Within PET-OMat-S (machine-learned potential), Cd5ZnS4Se2 (Pmm2) is found to have a bulk modulus B of 52 GPa.
A neutral Ni vacancy (site 1 of 3) in WNi7 (P-6m2) (24-atom cell, W-rich) was studied in PET-OMAD-S (machine-learned potential), where its formation enthalpy equals 1.33 eV.
Within DFT (r2SCAN), Ag substituting for Zn (site 4 of 6) in MgZn3S2Se2 (P3m1) (1 in 18) (remark: doubtful: the moment doesn't fit the electron count, so bands are partly filled on this k-mesh) is found to have a total magnetic moment per cell of 0.509 μB and a largest on-site spin moment of 0.075 μB.
Re substituting for In in corundum-type In2O3 (R-3c) (1 in 16) was studied in hybrid DFT (HSE06) (remark: doubtful: it includes the strain energy of another functional's geometry), where its substitution energy equals 2.44 eV.
Within mTASK, Ag2HfCl6 (P-31m) is found to have a calculated band-gap energy of 3.76 eV.
Within DFT (r2SCAN), a neutral H interstitial in ZnSnO3 (R32) (40-atom cell) is found to have a maximum displacement of a host atom from its unrelaxed position of 0.290 Å.
Sb incorporated on the Pt sublattice in diplatinum silicide (I4/mmm) (6.25% Sb-doped) was studied in DFT (r2SCAN), where its mean density of states in a window of roughly ±0.4 eV centred on E_F equals 0.355 states/eV per atom.
Within DFT (r2SCAN), SrMg6Ga2 (P4/mmm) is found to have a mean density of states in a window of roughly ±0.4 eV centred on E_F of 0.369 states/eV per atom.
Within DFT (PBEsol), a neutral Sc vacancy in Sc2MnAgC (P4/mmm) (pure-element reservoirs, 30-atom supercell) (remark: not the ground state; doubtful: the cells may be in different spin or electronic states, so their differences needn't come from the stated change) is found to have a formation enthalpy of 3.58 eV.
Within hybrid DFT (HSE06), the (110) facet of La3CuO6 (P2/m) (12.6 Å thick) is found to have a calculated minimum direct energy gap of 2.242 eV.
Within HISS, ordered V3Sn0.5Ge0.5 (Pm-3) is found to have a mean density of states in a window of roughly ±0.4 eV centred on E_F of 0.800 states/eV per atom.
Within DFT (PBEsol), ordered InAs0.4Sb0.6 (C2/m) is found to have a calculated band-gap energy of 0.00 eV. In the lab, InAs0.4Sb0.6 (alloy, F-43m) shows an optical gap of 0.1 eV (298 K, approximate composition of gap minimum; may be raised by Moss-Burstein shift, optical absorption).